DFT results

At the ωB97M-V//r2SCAN+rVV10 level, the reaction HfCl4 → HfCl3* + Cl* at a full inhibitor layer of HCOOH (bound by HCOOH + OH* → CHO2* + H2O; 6.7 per nm²) on amorphous HfO2 with 6.7 OH per nm² (1.19 nm² cell) (remark: not checked against measurements; from a constrained structure, not a true saddle; one patch of a glass that a learned potential made; other bonds change too) shows a transition-state energy (relative to the separated reactants) of 0.22 eV, an activation barrier (from the adsorbed state) of 1.57 eV and a shift of the transition-state energy by the inhibitor (inhibited less uninhibited surface, each at its best site) of 2.76 eV.